CsVCl3 in P63/mmc by r²SCAN+U+rVV10 => electric field gradient Vzz at Cs 3.14 ×10²¹ V/m², EFG asymmetry parameter η at the Cs site 0.00, abs(CQ) for Cs 0.260 MHz, highest Cs NQR frequency 0.056 MHz, electric field gradient Vzz at V -0.29 ×10²¹ V/m², EFG asymmetry parameter η at the V site 0.00
Ca2MnInO5 in P21 by r²SCAN+U => electric field gradient Vzz at Mn 7.40 ×10²¹ V/m², EFG asymmetry parameter η at the Mn site 0.03, abs(CQ) for Mn 59.0 MHz, highest Mn NQR frequency 17.7 MHz, electric field gradient Vzz at In 5.77 ×10²¹ V/m², EFG asymmetry parameter η at the In site 0.60
SrHf4Te8 in C2/m by r²SCAN+rVV10 => electric field gradient Vzz at Sr -5.07 ×10²¹ V/m², EFG asymmetry parameter η at the Sr site 0.15, abs(CQ) for Sr 37.4 MHz, highest Sr NQR frequency 6.22 MHz
YNi3Be2 in P6/mmm by DFT-r2SCAN => electric field gradient Vzz at Be -0.31 ×10²¹ V/m², EFG asymmetry parameter η at the Be site 0.00, abs(CQ) for Be 0.399 MHz, highest Be NQR frequency 0.200 MHz